| Crystal | Symmetry | System | Method | Remark | Result |
|---|---|---|---|---|---|
| Cd3Pt3Sn2 | Pmm2 | +1% biaxial strain in the (001) plane | PBE | doubtful | density of states within about 0.2 eV of the Fermi level 0.356 states/eV per atom |
| Sn5Ge3 | Cm | Cm order with 38% unlike pairs | PBEsol | - | density of states within about 0.2 eV of the Fermi level 0.127 states/eV per atom; energy relative to the Cm order with 75% unlike pairs 29.27 meV/atom |